First-principles data

compound  symmetry  system  functional  result
Au1 Ta1 Ti2  Ama2  on the lattice of Ti2VAu  DFT-PBEsol  e-ph coupling constant 0.313; average distance an electron travels between collisions at 300 K 5.418 nm
Al2 Cu2 S3 Se1  C2  +1% uniaxial strain along [010]  DFT (LDA)  mean atomic volume 18.4 Å3/atom